Formula, Symmetry, Case, Functional, Remark, Result
Cs2MnF2Cl4, "I4/mmm, No. 139", "(100) slab, slab thickness = 10.3 Å", r2SCAN+rVV10, -, highest spin magnetic moment among all atomic sites 2.663 μ_B
MnAs2F12, "P-1, No. 2", "nanosheet, 1-layer slab", HSEsol, -, magnetic moment 0.33 μ_B/atom
Mn2AuC, P63/mmc, "neutral C vacancy, 32-atom cell, from the pure elements", DFT-r2SCAN, -, formation energy E_f 0.73 eV
Y2AgNi3Ge4 (yttrium silver nickel germanide), "C222, No. 21", "silicon substituting for germanium (site 2 of 3), on 1 of 12 sublattice sites", DFT (LDA), -, density of states within about 0.4 eV of the Fermi energy 0.475 states/eV per atom
intermetallic MgLa3Al, "Cmcm, No. 63", "(001) slab, slab thickness = 8.2 Å", DFT-HSE06, -, work function Φ 3.04 eV
La3YO6 (lanthanum yttrium oxide), "R-3, No. 148", "zirconium substituting for lanthanum, on 1 of 12 sublattice sites", DFT-HSE06, -, calculated largest energy gap near the Fermi level 3.967 eV; calculated HOMO-LUMO energy gap ΔEHL 1.085 eV; cell spin magnetic moment 1 μ_B; highest spin magnetic moment among all atomic sites 0.053 μ_B
Sr2HfCoO6 (strontium hafnium cobalt oxide), "I4/mmm, No. 139", "carbon substituting for oxygen, on 1 of 18 sublattice sites", DFT-PBEsol, -, unit-cell parameter a 5.542 Å; c lattice constant 7.846 Å; mean distance between the dopant and its 2 nearest neighbours 1.978 Å; ΔV_atom/V_atom 1.786 %
Pd4Cu3As (palladium copper arsenide), "I4/mmm, No. 139", "germanium substituting for arsenic, on 1 of 4 sublattice sites", DFT-HSE06, -, substitution energy -0.65 eV
intermetallic FeNi4, "I4/m, No. 87", -, MACE-MPA-0 (machine-learned potential), -, G_VRH 93.95 GPa; Young's modulus (Voigt–Reuss–Hill average) 244.0 GPa; Poisson's ratio (Hill) 0.298; vL (polycrystal) 6.140 km s⁻¹; S-wave velocity of the polycrystalline material 3.291 km s⁻¹; Debye temperature derived from elastic moduli 490.1 K
RbCaSb (rubidium calcium antimonide), "P4/nmm, No. 129", "(100) slab, slab thickness = 10.7 Å", DFT-HSE06, -, surface energy γ 0.42 J m-2
TiCoSi (titanium cobalt silicide), "P2_1/m, No. 11", -, DFT (LDA), -, density of states within about 0.4 eV of the Fermi energy 0.758 states/eV per atom
Sc2InSe, P63/mmc, "(11-20) surface, 9.1 Å film", DFT-HSE06, doubtful: it includes the strain energy of another functional's geometry, surface energy γ 0.99 J m-2
intermetallic SrMg2Au, "Cmcm, No. 63", "(110) slab, slab thickness = 16.4 Å", DFT-PBEsol, -, surface energy γ 0.85 J m-2
Nb8Pt, -, "(110) film, about 14 Å thick, with Ti for the outermost Nb", DFT-HSE06, -, density of states within about 0.2 eV of the Fermi energy 1.019 states/eV per atom
VHf4TaC6, P1, "neutral C vacancy (next to 4 Hf and 2 V), 36-atom cell, from the pure elements", r2SCAN+SOC, doubtful: it includes the strain energy of another functional's geometry, formation energy E_f 0.44 eV
intermetallic Mo2Ru3Ni, "P-6m2, No. 187", -, optPBE-vdW, -, magnetic moment 0.00 μ_B/atom
intermetallic PtPd4Cu3, "Pmma, No. 51", "neutral copper-on-platinum antisite, simulation box of 32 atoms", DFT (LDA), -, density of states within about 0.4 eV of the Fermi energy 0.889 states/eV per atom
Cu5AuSn2, Amm2, "As substituting for Sn (site 2 of 2), 25% As", DFT-r2SCAN, -, unit-cell parameter a 4.291 Å; unit cell dimension b 5.694 Å; mean distance between the dopant and its 12 nearest neighbours 2.766 Å; ΔV_atom/V_atom -1.768 %
LaCu2GaGe (lanthanum copper gallium germanide), "P4/nmm, No. 129", -, HISS, -, calculated Eg 0.00 eV
intermetallic Sr3PtSn3, "P-1, No. 2", "sodium substituting for strontium (15-fold site), on 1 of 12 sublattice sites", DFT-r2SCAN, -, density of states within about 0.4 eV of the Fermi energy 0.408 states/eV per atom
intermetallic Ta2WMo6, -, "thin film exposing the (100) face, approximately 12 Å thick, indexed in the ordered unit cell, with Ti on the outermost Mo sites", DFT-HSE06, -, work function Φ 3.66 eV
Mn2FeRuNi2Ga2, "P-4m2, No. 115", -, HISS, -, density of states within about 0.4 eV of the Fermi energy 0.191 states/eV per atom; near-EF spin polarization 37.41 %; highest spin magnetic moment among all atomic sites 4.181 μ_B
Y3NiZn2Al3, P-62m, "(10-10) surface, 12.0 Å film", DFT-r2SCAN, -, avg. NN distance rNN 2.683 Å; z_max − z_min of the slab's atomic positions 10.68 Å; min. internuclear distance 2.593 Å
Ga5Al3N8 (gallium aluminum nitride), "R3m, No. 160", "europium substituting for aluminum (site 2 of 3), 11.1% Eu doping", DFT-PBEsol, -, unit-cell parameter a 3.179 Å; c lattice constant 62.13 Å; mean distance between the dopant and its 4 nearest neighbours 2.236 Å; ΔV_atom/V_atom 2.595 %
NiAs-type SnCu, -, "indium substituting for tin, 12.5% In doping", DFT-r2SCAN, -, unit-cell parameter a 4.126 Å; c lattice constant 5.022 Å; mean distance between the dopant and its 6 nearest neighbours 2.717 Å; ΔV_atom/V_atom -0.548 %
SrSnS2 (strontium tin sulfide), "P2_1/m, No. 11", "(100) slab, slab thickness = 8.4 Å", DFT-r2SCAN, -, surface energy γ 0.42 J m-2
intermetallic WAl4, "Cm, No. 8", "molybdenum substituting for tungsten (10-fold site), on 1 of 6 sublattice sites", DFT (LDA), doubtful: it includes the strain energy of another functional's geometry, substitution energy -0.50 eV
Cd2Al3InO8 (cadmium aluminum indium oxide), "R-3m, No. 166", -, DFT-HSE06, -, formation energy from the elements -2.26 eV/atom
Hg5S2Te3, "I-4m2, No. 119", "iodine substituting for sulfur, on 1 of 10 sublattice sites", DFT-r2SCAN, doubtful, substitution energy -0.36 eV
Mg4ZrAg5, P4/mmm, -, GAM, doubtful: it includes the strain energy of another functional's geometry, formation energy from the elements -0.03 eV/atom
intermetallic CsSnBi, "P6_3mc, No. 186", "(10-10) slab, slab thickness = 7.9 Å", DFT-HSE06, -, calculated Eg 0.00 eV
YScInN3, C2, "Pb substituting for In (site 1 of 2), 1 in 6", DFT-r2SCAN, -, substitution energy 2.38 eV